lanthanum iridium germanide (LaIrGe) in Pnma, No. 62 / r²SCAN / nearest-neighbour bond length d(Ir–Ge) 2.59 Å / nearest-neighbour bond length d(La–Ir) 2.96 Å
C₈H₂₀Br₂CoO₆ in P-1, No. 2 / r²SCAN+rVV10 / average volume of cobalt atoms by Bader partitioning 9.9 Å³ / average volume of hydrogen atoms by Bader partitioning 5.5 Å³ / average volume of carbon atoms by Bader partitioning 7.6 Å³ / average volume of oxygen atoms by Bader partitioning 13.6 Å³ / average volume of bromine atoms by Bader partitioning 36.2 Å³
ScPt₉Sn₂ intermetallic in P4/mmm, No. 123, 119Sn Mössbauer resonance / r²SCAN / tin isomer shift referenced to SnO₂ or CaSnO₃ 1.44 mm/s / quadrupole splitting ΔE_Q of Sn -0.09 mm/s / Sn-site V_zz 1.06 ×10²¹ V/m² / η of the EFG at Sn 0.00
Mo₂Rh₅Pt intermetallic in Amm2, No. 38 / r²SCAN / bulk modulus 295 GPa
Tb(OH)₂Br in P2₁/m, No. 11 / r²SCAN+rVV10 / hole band mass in a direction inclined at 3° to [100] 0.62 mₑ / m*_h,b 2.8 mₑ / effective hole mass along a direction tilted 3° from the normal to the a–b plane 9.4 mₑ
molybdenum cobalt phosphide (MoCoP₂) in P6₃/mmc, No. 194 / r²SCAN (remark: metallic, and in good metals electrons carry most of the heat) / electronic thermal conductivity κ_e at 300 K estimated using the Wiedemann-Franz law 27 W m-1 K-1 / bulk-to-shear modulus ratio 1.70 / longitudinal sound velocity 7.54 km/s / transverse speed of sound 4.33 km/s / mean acoustic wave velocity 4.81 km/s / Debye temp. 608 K / minimum lattice thermal conductivity 1.6 W m-1 K-1
Fe₂TiSn intermetallic in P4/mmm, No. 123 / r²SCAN / ⟨q_Bader⟩(Fe) -0.27 e / ⟨q_Bader⟩(Ti) 1.22 e / ⟨q_Bader⟩(Sn) -0.68 e
Ca5Ga6 in Cmmm / r²SCAN / reflection dip wavelength λ_dip 440 nm / reflectance at the local minimum of the reflection spectrum 42 %